Computed values

With optB88-vdW//rev-vdW-DF2, we obtain for CH2OH* on dmpd-precovered Ru(10-15) (1.2 dmpd/nm²) (1.69 nm² cell, dmpd: 2,4-dimethylpentadienyl) (remark: the same calculation in rev-vdW-DF2 missed its lab check on clean surfaces; the clean surface's cell may differ in width) a change in adsorption energy from the clean surface (positive if weaker) of 0.07 eV.